Calculated properties

With G0W0@ωB97X-D3(BJ)//ωB97X-D3(BJ), we obtain for gaseous Pd(PF3)2 (name: bis(trifluorophosphine)palladium) (remark: not checked against measurements) an ionisation energy of occupied level 1, counted from the highest, degenerate levels grouped of 9.1 eV, an ionisation energy of occupied level 2, counted from the highest, degenerate levels grouped of 9.6 eV, an ionisation energy of occupied level 3, counted from the highest, degenerate levels grouped of 9.8 eV, an ionisation energy of occupied level 4, counted from the highest, degenerate levels grouped of 10.4 eV, an ionisation energy of occupied level 5, counted from the highest, degenerate levels grouped of 13.0 eV and an ionisation energy of occupied level 6, counted from the highest, degenerate levels grouped of 14.4 eV.
With G0W0@ωB97X-D3(BJ)//ωB97X-D3(BJ), we obtain for gaseous AsH2Cl (name: chloroarsine) an ionisation energy of occupied level 1, counted from the highest, degenerate levels grouped of 10.4 eV, an ionisation energy of occupied level 2, counted from the highest, degenerate levels grouped of 11.5 eV, an ionisation energy of occupied level 3, counted from the highest, degenerate levels grouped of 12.4 eV, an ionisation energy of occupied level 4, counted from the highest, degenerate levels grouped of 13.8 eV and an ionisation energy of occupied level 5, counted from the highest, degenerate levels grouped of 14.0 eV.